| formula | space group | functional | result |
|---|---|---|---|
| PdSi3P2 | P1 | r²SCAN | Si–P nearest-neighbor distance 2.24 Å; first-neighbor distance r(Si–Si) 2.36 Å; Pd–Si nearest-neighbor distance 2.37 Å |
| BaGdF5 | C2/c | HSE06 | calculated E_g (direct) 9.28 eV |